Relaxed structures from a DFT study of a Si dangling bond (backed by three O) near the interface of SiO2 on Si0.5Ge0.5(001) strained to Si

They can include metastable forms and reference structures, such as a clean host or a free molecule. Learned potentials proposed many of the starting structures, and made any amorphous part.

A reaction's end (ClGe44H7O70Si89), relaxed in r2SCAN:
211
Lattice="10.8886 0 0 0 10.8886 0 0.5626 0.159 30.5215" pbc="T T T"
O 2.889 8.173 0.123
O 8.384 2.685 0.259
Si 1.293 1.157 0.613
Si 4.399 4.196 0.623
Si 1.702 7.108 0.58
Si 3.973 9.309 0.651
Si 7.303 1.559 0.789
Si 9.461 3.794 0.842
Si 7.508 7.343 0.783
Si 9.113 9.117 0.769
Si 2.801 5.418 1.871
Ge 5.713 2.819 2.033
Si 8.322 5.492 2.013
Ge 0.139 8.246 1.953
Ge 5.639 8.22 1.971
Si 2.807 10.874 1.975
Ge 0.133 2.597 2.117
Si 8.28 10.834 2.151
Ge 4.21 1.395 3.338
Ge 4.203 6.769 3.322
Si 1.535 4.067 3.367
Ge 9.723 6.801 3.429
Si 1.495 9.556 3.424
Si 7.019 4.16 3.476
Si 6.88 9.561 3.506
Ge 9.646 1.279 3.558
Si 2.875 8.181 4.749
Si 2.89 2.768 4.78
Ge 0.176 5.384 4.836
Ge 5.56 5.435 4.838
Si 8.314 8.195 4.802
Si 8.329 2.767 4.853
Ge 0.157 10.813 4.93
Ge 5.518 10.907 4.869
Ge 1.558 1.386 6.226
Ge 6.966 1.395 6.242
Si 4.196 4.082 6.237
Ge 1.57 6.807 6.209
Ge 6.979 6.826 6.227
Si 4.153 9.515 6.224
Si 9.667 4.07 6.258
Si 9.621 9.488 6.275
Si 2.872 5.42 7.643
Si 8.305 5.409 7.624
Ge 0.154 8.163 7.641
Ge 5.579 8.216 7.635
Si 2.841 10.856 7.635
Si 8.292 10.866 7.643
Ge 0.163 2.744 7.665
Ge 5.59 2.772 7.657
Ge 4.187 1.357 9.02
Ge 9.653 6.766 9.036
Si 1.512 9.525 9.049
Ge 9.637 1.348 9.066
Si 1.55 4.08 9.057
Si 6.987 4.095 9.062
Ge 4.207 6.808 9.06
Si 6.952 9.549 9.056
Si 2.891 2.744 10.45
Si 8.302 8.168 10.399
Si 8.308 2.753 10.475
Ge 5.605 5.418 10.476
Ge 11.036 5.38 10.459
Si 2.858 8.207 10.455
Ge 11.025 10.839 10.48
Ge 5.556 10.89 10.453
Si 9.598 9.477 11.823
Ge 1.564 1.355 11.857
Ge 6.918 1.401 11.879
Si 4.224 4.07 11.873
Si 9.666 4.063 11.889
Ge 1.543 6.777 11.85
Ge 7.01 6.813 11.874
Si 4.173 9.569 11.861
Ge 10.96 8.11 13.216
Ge 5.589 8.242 13.207
Si 8.221 10.801 13.179
Ge 11.072 2.723 13.271
Si 2.911 5.409 13.262
Si 8.344 5.412 13.293
Si 2.867 10.885 13.327
Ge 5.565 2.792 13.378
Ge 9.606 1.241 14.508
Ge 4.271 6.845 14.631
Si 1.46 9.436 14.559
Si 1.594 4.071 14.663
Si 7.025 4.142 14.75
Si 6.92 9.534 14.68
Ge 4.176 1.391 14.828
Ge 9.646 6.771 14.771
Si 10.937 10.712 15.866
Si 8.38 2.652 15.974
Si 2.803 8.162 15.973
Ge 11.13 5.374 16.107
Ge 5.819 5.702 16.126
Si 8.271 8.23 16.091
Si 3.026 2.987 16.227
Ge 5.62 10.882 16.183
O 1.087 0.886 16.559
Si 10.087 3.59 17.264
Si 7.32 1.159 17.428
Si 4.236 4.594 17.366
Si 1.831 6.575 17.406
Si 3.981 9.596 17.362
Si 9.446 9.745 17.384
Si 0.814 1.978 17.727
O 2.306 2.637 17.718
Ge 6.95 7.17 17.781
O 3.071 5.628 17.916
O 8.417 10.922 17.92
H 3.066 10.548 18.053
O 5.021 3.966 18.646
H 9.653 3.984 18.616
O 6.815 2.001 18.732
O 1.118 7.204 18.728
O 10.003 8.954 18.712
Si 5.34 8.539 18.889
O 0.358 1.145 19.039
Si 6.329 3.396 19.398
O 7.553 4.469 19.434
O 9.605 6.406 19.477
Si 10.646 7.662 19.466
Si 8.023 6.021 19.666
O 5.956 9.822 19.732
O 4.742 7.512 20.028
Si 10.952 1.187 20.628
O 5.86 3.095 20.898
O 9.358 1.124 20.974
O 11.051 8.12 20.962
O 0.686 2.571 21.148
Si 5.667 10.376 21.235
O 4.684 0.764 21.292
O 7.753 6.327 21.252
O 0.737 10.745 21.277
O 3.271 2.926 21.524
Si 4.553 7.647 21.638
Si 4.734 2.316 21.75
O 1.611 4.941 21.842
Si 10.973 9.411 21.94
O 7.072 10.842 21.853
Si 1.789 3.326 22.046
O 3.026 7.259 21.992
Si 8.623 0.233 22.125
O 4.949 9.168 22.053
O 9.397 9.704 22.209
O 5.503 6.63 22.448
Si 7.006 6.096 22.68
Si 2.317 6.044 22.793
O 6.996 4.537 23.14
O 5.231 2.498 23.283
O 0.837 9.112 23.326
O 8.745 1.01 23.529
O 1.495 2.84 23.556
O 3.468 5.218 23.585
O 1.303 6.615 23.901
O 7.654 6.961 23.886
Si 6.213 3.491 24.11
H 1.96 3.242 24.297
Si 0.671 7.989 24.482
O 9.995 7.719 24.691
Si 8.125 1.231 24.995
O 7.219 2.573 24.978
Si 3.924 5.135 25.121
O 5.33 4.354 25.16
Si 8.575 7.212 25.193
O 7.24 10.811 25.415
Cl 2.592 10.888 25.516
O 2.741 4.257 25.818
O 4.081 6.603 25.762
O 1.338 8.399 25.867
O 9.364 1.471 26.005
O 8.728 5.809 26.009
O 7.971 8.361 26.176
O 5.458 8.869 26.209
Si 6.914 9.567 26.407
O 0.786 2.714 26.728
Si 4.537 7.696 26.867
Si 2.05 9.451 26.929
Si 2.078 3.59 27.125
Si 10.166 2.255 27.16
O 9.354 3.625 27.503
Si 9.002 5.214 27.488
O 3.237 8.431 27.483
O 3.225 2.639 27.786
H 3.187 0.751 27.861
O 5.388 4.187 27.919
O 0.759 9.822 27.875
O 6.964 10.202 27.913
O 5.396 6.87 27.99
O 10.257 6.035 28.141
O 1.717 4.769 28.159
O 5.442 1.484 28.316
O 2.974 10.778 28.254
O 10.317 1.206 28.392
O 7.652 5.447 28.351
Si 4.65 2.883 28.527
Si 6.061 5.519 28.59
H 3.763 10.435 28.704
Si 6.247 0.247 29.012
Si 10.93 10.715 29.017
Si 0.626 5.558 29.051
O 9.802 9.767 29.711
O 1.429 6.764 29.772
O 5.157 10.204 29.811
H 7.763 7.302 29.872
O 7.316 0.903 30.004
H 2.439 2.206 30.131
O 4.411 3.204 30.095
O 10.912 4.523 30.125
O 5.767 5.442 30.193
O 0.946 0.231 30.308

A reaction's end (ClGe44H7O70Si89), relaxed in r2SCAN:
211
Lattice="10.8886 0 0 0 10.8886 0 0.5626 0.159 30.5215" pbc="T T T"
O 2.844 8.132 0.141
O 8.365 2.631 0.258
Si 4.369 4.124 0.641
Si 1.673 7.056 0.593
Si 3.92 9.29 0.631
Si 1.291 1.196 0.709
Si 7.266 1.511 0.774
Si 9.431 3.75 0.843
Si 7.473 7.315 0.772
Si 9.099 9.072 0.773
Si 2.781 5.375 1.882
Ge 5.697 2.77 2.048
Si 8.295 5.463 1.999
Ge 0.117 8.204 1.964
Ge 5.6 8.203 1.953
Si 2.795 10.849 2.005
Si 8.256 10.797 2.139
Ge 0.094 2.606 2.177
Ge 4.186 6.743 3.317
Ge 4.198 1.362 3.364
Si 1.515 4.059 3.402
Ge 9.693 6.765 3.432
Si 1.47 9.527 3.431
Si 6.999 4.133 3.473
Si 6.854 9.529 3.498
Ge 9.607 1.243 3.567
Si 2.857 8.156 4.749
Si 2.873 2.744 4.794
Ge 5.542 5.413 4.835
Si 8.29 8.169 4.799
Si 8.305 2.744 4.858
Ge 0.154 5.375 4.856
Ge 0.133 10.787 4.934
Ge 5.511 10.878 4.88
Ge 1.534 1.364 6.229
Si 4.18 4.066 6.24
Ge 1.552 6.798 6.219
Ge 6.959 6.805 6.228
Si 4.135 9.492 6.226
Ge 6.947 1.377 6.252
Si 9.647 4.049 6.262
Si 9.596 9.466 6.275
Si 2.857 5.407 7.645
Si 8.288 5.394 7.625
Ge 5.564 8.198 7.636
Ge 11.024 8.155 7.645
Si 2.825 10.839 7.634
Si 8.277 10.85 7.646
Ge 0.147 2.728 7.668
Ge 5.572 2.76 7.66
Ge 4.168 1.346 9.018
Ge 9.636 6.754 9.035
Ge 9.622 1.335 9.068
Si 1.535 4.069 9.056
Si 6.971 4.084 9.063
Ge 4.192 6.795 9.062
Si 1.496 9.517 9.051
Si 6.936 9.536 9.055
Si 2.877 2.736 10.449
Si 8.29 8.162 10.397
Ge 5.544 10.885 10.449
Si 8.295 2.746 10.472
Ge 5.594 5.41 10.477
Ge 11.025 5.374 10.455
Si 2.846 8.201 10.45
Ge 11.013 10.834 10.482
Ge 1.532 6.774 11.843
Si 9.585 9.474 11.822
Ge 1.55 1.352 11.858
Ge 6.906 1.398 11.876
Si 4.213 4.063 11.87
Si 9.653 4.06 11.882
Ge 6.998 6.811 11.872
Si 4.16 9.567 11.854
Ge 10.955 8.112 13.209
Ge 5.581 8.249 13.198
Si 8.211 10.804 13.178
Ge 11.057 2.726 13.265
Si 2.903 5.411 13.252
Si 8.336 5.412 13.287
Si 2.859 10.885 13.322
Ge 5.557 2.789 13.376
Ge 9.593 1.25 14.509
Si 1.581 4.077 14.648
Ge 4.264 6.852 14.616
Si 1.452 9.442 14.553
Si 7.016 4.146 14.744
Si 6.904 9.544 14.676
Ge 4.169 1.388 14.826
Ge 9.64 6.776 14.758
Si 10.935 10.726 15.86
Si 8.366 2.659 15.978
Si 2.801 8.167 15.961
Ge 11.124 5.383 16.096
Ge 5.821 5.722 16.108
Si 8.27 8.244 16.069
Si 3.02 2.999 16.202
Ge 5.607 10.884 16.197
O 1.089 0.886 16.567
Si 10.083 3.601 17.25
Si 4.237 4.605 17.331
Si 7.31 1.168 17.442
Si 1.835 6.579 17.387
Si 3.972 9.582 17.374
Si 9.44 9.759 17.364
Si 0.817 2 17.714
O 2.308 2.659 17.697
Ge 6.963 7.186 17.762
O 3.076 5.634 17.898
O 8.416 10.932 17.918
H 3.054 10.528 18.069
O 5.03 3.959 18.593
H 9.668 3.99 18.609
O 1.133 7.216 18.709
O 10.009 8.961 18.68
O 6.821 2.007 18.757
Si 5.374 8.556 18.89
O 0.362 1.203 19.046
Si 6.332 3.423 19.378
O 7.564 4.489 19.388
Si 10.659 7.677 19.437
O 9.623 6.417 19.457
Si 8.039 6.035 19.639
O 5.975 9.885 19.673
O 4.864 7.531 20.077
Si 10.97 1.289 20.635
O 5.84 3.207 20.883
O 11.071 8.165 20.923
O 9.38 1.283 21.005
O 0.732 2.678 21.113
O 4.674 0.868 21.163
O 7.777 6.327 21.228
Si 5.677 10.492 21.154
O 0.703 10.816 21.277
O 3.278 3.019 21.624
Si 4.744 2.385 21.742
Si 4.671 7.732 21.682
O 7.053 0.158 21.761
O 1.66 5.079 21.851
Si 10.898 9.468 21.866
O 3.143 7.346 22.041
O 5.038 9.274 22.017
O 9.305 9.749 22.01
Si 8.608 0.321 22.068
Si 1.782 3.452 22.062
O 5.629 6.771 22.56
Si 7.113 6.149 22.7
Si 2.399 6.145 22.824
O 5.325 2.526 23.248
O 7.056 4.597 23.18
O 0.625 9.171 23.312
O 8.761 0.935 23.549
O 1.345 3.045 23.559
O 3.511 5.266 23.616
Cl 3.118 0.229 23.712
O 7.916 6.985 23.84
O 1.425 6.768 23.949
Si 6.275 3.511 24.107
H 1.895 3.299 24.305
Si 0.724 8.111 24.509
H 3.088 0.2 25.021
Si 8.116 1.189 24.997
O 7.276 2.574 24.966
O 10.16 7.695 25.034
Si 3.954 5.101 25.149
O 5.37 4.34 25.168
Si 8.657 7.205 25.263
O 7.19 10.799 25.425
O 1.532 8.778 25.732
O 2.778 4.185 25.814
O 4.066 6.542 25.857
O 9.353 1.383 26.025
O 8.681 5.78 26.057
O 7.957 8.358 26.171
O 5.436 8.812 26.226
Si 6.881 9.545 26.415
O 0.794 2.644 26.659
O 2.977 10.779 26.651
Si 4.569 7.633 26.937
Si 10.187 2.186 27.14
Si 2.06 3.539 27.103
Si 2.18 9.414 27.058
H 2.971 0.685 27.202
O 9.391 3.562 27.491
Si 8.984 5.138 27.512
O 3.263 8.329 27.609
O 3.152 2.558 27.812
O 5.296 4.147 27.93
O 6.921 10.16 27.924
O 5.467 6.822 28.028
O 1.664 4.725 28.113
O 1.052 9.812 28.144
O 10.216 5.985 28.18
O 5.398 1.443 28.279
O 10.398 1.135 28.367
O 7.635 5.285 28.39
Si 4.591 2.815 28.534
Si 6.047 5.429 28.618
Si 6.168 0.204 29.006
Si 0.601 5.492 29.06
Si 10.991 10.704 29.11
O 9.843 9.732 29.716
O 1.411 6.69 29.784
O 5.09 10.188 29.817
H 7.739 7.259 29.86
O 7.251 0.878 29.99
O 4.39 3.13 30.109
O 10.912 4.433 30.124
H 2.409 2.224 30.193
O 5.747 5.365 30.217
O 0.924 0.271 30.422

A reaction's end (ClGe44H7O70Si89), relaxed in r2SCAN:
211
Lattice="10.8886 0 0 0 10.8886 0 0.5626 0.159 30.5215" pbc="T T T"
O 2.86 8.164 0.13
O 8.384 2.67 0.254
Si 1.686 7.094 0.593
Si 3.932 9.325 0.623
Si 1.319 1.242 0.718
Si 4.404 4.154 0.664
Si 7.283 1.549 0.766
Si 9.457 3.784 0.835
Si 7.503 7.351 0.771
Si 9.135 9.107 0.764
Si 2.797 5.404 1.88
Ge 5.619 8.235 1.942
Si 8.321 5.496 1.997
Ge 0.141 8.239 1.976
Si 2.812 10.877 2.01
Ge 5.729 2.801 2.067
Si 8.277 10.828 2.125
Ge 0.112 2.641 2.182
Ge 4.208 6.772 3.312
Ge 4.221 1.387 3.367
Si 1.536 4.089 3.406
Ge 9.717 6.792 3.435
Si 1.495 9.556 3.442
Si 7.033 4.163 3.482
Si 6.878 9.556 3.489
Ge 9.625 1.27 3.563
Si 2.894 2.768 4.795
Ge 5.563 5.439 4.835
Si 2.882 8.179 4.753
Si 8.309 8.195 4.797
Si 8.33 2.768 4.865
Ge 0.175 5.4 4.862
Ge 0.149 10.814 4.936
Ge 5.535 10.899 4.88
Ge 1.556 1.385 6.231
Si 4.203 4.087 6.241
Ge 1.576 6.819 6.223
Ge 6.981 6.827 6.228
Si 4.161 9.512 6.228
Ge 6.97 1.396 6.254
Si 9.672 4.069 6.268
Si 9.617 9.486 6.277
Si 2.878 5.424 7.648
Si 8.307 5.411 7.627
Ge 0.156 8.172 7.648
Ge 5.585 8.215 7.64
Si 2.846 10.856 7.635
Si 8.297 10.867 7.65
Ge 0.169 2.745 7.674
Ge 5.593 2.776 7.662
Ge 4.19 1.359 9.021
Ge 9.658 6.767 9.038
Ge 9.644 1.349 9.071
Si 1.558 4.083 9.061
Si 6.993 4.097 9.066
Ge 4.215 6.809 9.065
Si 1.519 9.53 9.054
Si 6.957 9.549 9.059
Si 8.309 8.171 10.4
Si 2.898 2.746 10.452
Si 8.316 2.756 10.477
Ge 5.613 5.421 10.479
Ge 11.044 5.383 10.46
Si 2.865 8.21 10.456
Ge 11.034 10.844 10.484
Ge 5.562 10.893 10.454
Ge 1.553 6.78 11.85
Si 9.607 9.48 11.822
Ge 1.573 1.359 11.86
Ge 6.926 1.403 11.88
Si 4.233 4.072 11.872
Si 9.675 4.065 11.89
Ge 7.019 6.816 11.875
Si 4.181 9.572 11.862
Ge 10.971 8.115 13.212
Ge 5.599 8.247 13.206
Si 8.233 10.805 13.179
Ge 11.081 2.727 13.272
Si 2.921 5.412 13.26
Si 8.354 5.415 13.292
Si 2.876 10.889 13.328
Ge 5.574 2.795 13.376
Ge 9.618 1.244 14.511
Ge 4.283 6.849 14.627
Si 1.468 9.441 14.557
Si 1.605 4.074 14.662
Si 7.035 4.143 14.746
Si 6.932 9.538 14.678
Ge 4.186 1.397 14.826
Ge 9.661 6.775 14.764
Si 10.95 10.715 15.87
Si 8.391 2.656 15.973
Si 2.811 8.163 15.966
Ge 11.142 5.38 16.103
Ge 5.832 5.704 16.119
Si 8.29 8.233 16.083
Si 3.037 2.992 16.225
Ge 5.634 10.89 16.177
O 1.098 0.882 16.577
Si 10.097 3.598 17.259
Si 3.993 9.599 17.345
Si 7.333 1.161 17.428
Si 4.249 4.599 17.359
Si 1.845 6.578 17.402
Si 9.459 9.746 17.384
Si 0.824 1.99 17.729
O 2.317 2.646 17.717
Ge 6.978 7.165 17.767
O 3.084 5.631 17.912
O 8.431 10.925 17.921
H 3.086 10.542 18.058
O 5.039 3.969 18.637
H 9.667 3.991 18.613
O 6.834 2.005 18.735
O 1.131 7.206 18.724
O 10.015 8.957 18.716
Si 5.369 8.539 18.848
O 0.365 1.179 19.055
Si 6.348 3.404 19.389
O 7.571 4.477 19.433
O 9.619 6.409 19.488
Si 10.662 7.663 19.463
Si 8.036 6.028 19.674
O 5.99 9.838 19.673
O 4.779 7.508 19.987
Si 10.953 1.206 20.64
O 5.876 3.113 20.892
O 9.358 1.138 20.987
O 11.073 8.12 20.961
O 4.689 0.783 21.237
O 0.689 2.574 21.192
Si 5.673 10.393 21.165
O 7.769 6.324 21.265
O 0.735 10.753 21.275
O 3.281 2.951 21.503
Si 4.543 7.644 21.591
Si 4.742 2.329 21.723
O 7.062 10.85 21.831
O 3.017 7.19 21.874
Si 10.961 9.417 21.919
O 1.596 4.92 21.958
O 4.924 9.189 21.956
Si 8.615 0.225 22.114
Si 1.809 3.307 22.088
O 9.381 9.688 22.166
O 5.508 6.662 22.424
Si 6.994 6.102 22.681
Si 2.353 6.061 22.825
O 6.974 4.541 23.136
O 5.23 2.483 23.263
O 0.819 9.15 23.327
O 8.75 0.951 23.544
O 1.589 2.74 23.581
O 3.517 5.275 23.633
H 3.161 9.369 23.683
O 1.36 6.671 23.938
O 7.613 6.955 23.915
Si 6.211 3.472 24.098
O 3.529 8.655 24.214
H 2.006 3.171 24.336
Si 0.645 8.011 24.468
H 4.373 9.001 24.524
O 9.978 7.672 24.629
O 7.228 2.548 24.945
Si 8.114 1.198 25
O 5.341 4.305 25.177
Si 3.937 5.091 25.171
Si 8.567 7.198 25.2
O 7.213 10.787 25.422
O 2.747 4.175 25.799
O 4.087 6.495 25.93
O 1.156 8.524 25.904
Cl 2.829 0.144 26.027
O 9.339 1.44 26.026
O 8.726 5.805 26.029
O 8.014 8.371 26.191
O 5.49 8.79 26.211
Si 6.924 9.548 26.437
O 0.751 2.725 26.696
Si 4.556 7.659 26.94
Si 2.05 9.378 26.931
Si 2.039 3.593 27.13
Si 10.156 2.243 27.162
O 9.337 3.608 27.516
Si 8.966 5.194 27.511
O 3.25 8.443 27.502
O 3.123 2.682 27.901
O 6.918 10.193 27.928
O 5.286 4.212 27.953
O 1.639 4.843 28.063
O 5.407 6.903 28.105
O 1.104 9.925 28.116
O 10.178 6.041 28.208
O 5.401 1.498 28.262
O 7.601 5.394 28.347
O 10.359 1.179 28.377
Si 4.586 2.866 28.549
Si 6.023 5.496 28.639
Si 6.162 0.261 28.998
Si 0.589 5.556 29.057
Si 11.019 10.768 29.099
O 9.901 9.755 29.706
O 1.397 6.75 29.792
O 5.096 10.239 29.815
H 7.773 7.288 29.859
O 7.255 0.929 29.979
O 4.458 3.144 30.142
O 10.939 4.466 30.114
H 2.461 2.288 30.235
O 5.775 5.407 30.245
O 0.942 0.345 30.411

A reaction's end (ClGe44H7O70Si89), relaxed in r2SCAN:
211
Lattice="10.8886 0 0 0 10.8886 0 0.5626 0.159 30.5215" pbc="T T T"
O 2.848 8.141 0.139
O 8.362 2.64 0.273
Si 4.374 4.122 0.63
Si 1.679 7.061 0.588
Si 3.925 9.298 0.627
Si 1.292 1.215 0.712
Si 7.267 1.517 0.789
Si 7.476 7.321 0.775
Si 9.104 9.078 0.771
Si 9.416 3.764 0.869
Si 2.786 5.377 1.874
Si 8.283 5.474 2.019
Ge 0.12 8.205 1.963
Ge 5.601 8.21 1.955
Si 2.798 10.859 2
Ge 5.694 2.777 2.054
Si 8.262 10.799 2.143
Ge 0.092 2.616 2.184
Ge 4.187 6.746 3.315
Ge 4.198 1.367 3.367
Si 1.52 4.067 3.402
Ge 9.695 6.772 3.437
Si 1.473 9.532 3.427
Si 6.991 4.138 3.485
Si 6.858 9.533 3.5
Ge 9.61 1.247 3.572
Si 2.859 8.16 4.746
Si 2.873 2.749 4.796
Ge 5.537 5.419 4.843
Si 8.292 8.175 4.804
Si 8.305 2.748 4.862
Ge 0.158 5.38 4.858
Ge 0.137 10.79 4.935
Ge 5.513 10.883 4.881
Ge 1.536 1.367 6.231
Si 4.178 4.069 6.245
Ge 1.554 6.803 6.22
Ge 6.96 6.809 6.23
Si 4.137 9.495 6.226
Ge 6.948 1.38 6.255
Si 9.649 4.053 6.263
Si 9.599 9.47 6.278
Si 2.857 5.412 7.648
Si 8.289 5.397 7.626
Ge 5.565 8.202 7.638
Ge 11.026 8.158 7.647
Si 2.827 10.842 7.634
Si 8.279 10.854 7.648
Ge 0.148 2.73 7.67
Ge 5.573 2.763 7.663
Ge 4.17 1.348 9.02
Ge 9.639 6.756 9.036
Ge 9.623 1.338 9.07
Si 1.536 4.071 9.058
Si 6.973 4.087 9.065
Ge 4.194 6.798 9.064
Si 1.498 9.519 9.052
Si 6.938 9.539 9.056
Si 2.878 2.738 10.45
Si 8.292 8.164 10.398
Ge 5.545 10.887 10.45
Si 8.297 2.748 10.473
Ge 5.595 5.412 10.478
Ge 11.025 5.376 10.456
Si 2.847 8.202 10.452
Ge 11.015 10.836 10.483
Ge 1.534 6.774 11.844
Si 9.587 9.475 11.823
Ge 1.552 1.353 11.858
Ge 6.907 1.399 11.877
Si 4.215 4.064 11.871
Si 9.655 4.062 11.884
Ge 7 6.812 11.872
Si 4.162 9.568 11.855
Ge 10.956 8.111 13.21
Ge 5.583 8.25 13.198
Si 8.212 10.804 13.177
Ge 11.06 2.726 13.265
Si 2.905 5.411 13.254
Si 8.338 5.413 13.287
Si 2.861 10.886 13.322
Ge 5.559 2.79 13.378
Ge 9.595 1.249 14.507
Si 1.583 4.075 14.649
Ge 4.266 6.853 14.616
Si 1.455 9.441 14.553
Si 7.019 4.147 14.745
Si 6.905 9.544 14.676
Ge 4.171 1.388 14.826
Ge 9.641 6.776 14.76
Si 10.936 10.724 15.855
Si 8.369 2.658 15.976
Si 2.804 8.167 15.961
Ge 11.125 5.381 16.096
Ge 5.822 5.722 16.109
Si 8.27 8.243 16.071
Si 3.021 2.995 16.204
Ge 5.61 10.884 16.196
O 1.091 0.886 16.558
Si 10.085 3.598 17.251
Si 4.238 4.603 17.331
Si 7.313 1.166 17.439
Si 1.838 6.577 17.383
Si 3.974 9.585 17.375
Si 9.443 9.758 17.362
Si 0.817 1.994 17.711
O 2.308 2.653 17.7
Ge 6.959 7.188 17.764
O 3.077 5.632 17.898
O 8.417 10.93 17.918
H 3.054 10.533 18.065
O 5.033 3.958 18.593
H 9.672 3.985 18.612
O 1.135 7.214 18.706
O 10.012 8.961 18.679
O 6.825 2.006 18.754
Si 5.367 8.554 18.896
O 0.357 1.183 19.035
Si 6.338 3.423 19.373
O 7.567 4.49 19.384
Si 10.661 7.674 19.431
O 9.624 6.415 19.45
Si 8.039 6.037 19.637
O 5.971 9.875 19.693
O 4.845 7.529 20.076
Si 10.963 1.273 20.623
O 5.85 3.203 20.879
O 11.075 8.156 20.918
O 9.373 1.256 20.993
O 0.736 2.658 21.102
O 4.678 0.863 21.185
O 7.779 6.332 21.224
Si 5.665 10.476 21.174
O 0.704 10.809 21.282
O 3.279 3.005 21.594
Si 4.751 2.389 21.738
Si 4.645 7.72 21.682
O 7.049 0.119 21.791
O 1.619 5.044 21.917
Si 10.906 9.453 21.866
O 3.122 7.308 22.032
O 4.986 9.271 22.026
O 9.313 9.731 22.021
Si 8.609 0.299 22.07
Si 1.787 3.423 22.067
O 5.628 6.779 22.551
Si 7.109 6.154 22.695
Si 2.4 6.115 22.855
O 5.323 2.531 23.246
O 7.054 4.6 23.167
O 0.652 9.157 23.304
O 8.782 0.93 23.542
O 1.456 3.06 23.604
O 3.544 5.264 23.615
Cl 3.009 0.329 23.791
O 7.908 6.988 23.84
H 1.755 2.189 23.903
O 1.444 6.761 23.984
Si 6.279 3.515 24.102
Si 0.732 8.106 24.514
O 7.292 2.575 24.946
Si 8.137 1.197 24.991
O 10.158 7.703 25.017
H 3.066 0.191 25.119
O 5.388 4.339 25.173
Si 3.976 5.116 25.153
Si 8.659 7.206 25.258
O 7.216 10.808 25.431
O 1.524 8.794 25.737
O 4.137 6.587 25.8
O 2.822 4.282 25.901
O 9.381 1.398 26.008
O 8.691 5.782 26.05
O 7.967 8.359 26.173
O 5.453 8.851 26.249
Si 6.908 9.559 26.428
O 0.82 2.639 26.643
O 2.993 10.772 26.644
Si 4.596 7.644 26.925
Si 10.213 2.195 27.129
Si 2.078 3.546 27.103
Si 2.189 9.405 27.065
H 2.995 0.686 27.187
O 9.415 3.567 27.486
Si 9.001 5.142 27.505
O 3.276 8.319 27.597
O 3.17 2.54 27.794
O 5.319 4.139 27.927
O 6.963 10.172 27.936
O 5.481 6.819 28.018
O 1.653 4.669 28.173
O 10.235 5.991 28.165
O 1.08 9.822 28.159
O 5.416 1.437 28.272
O 10.412 1.137 28.355
O 7.652 5.288 28.385
Si 4.603 2.809 28.522
Si 6.062 5.425 28.61
Si 6.186 0.207 29.01
Si 0.601 5.493 29.073
Si 11.003 10.713 29.112
O 9.855 9.738 29.714
O 1.421 6.699 29.775
O 5.104 10.184 29.81
H 7.744 7.254 29.864
O 7.254 0.886 30.005
O 4.401 3.124 30.099
H 2.405 2.248 30.197
O 10.878 4.48 30.158
O 5.756 5.363 30.209
O 0.925 0.288 30.427
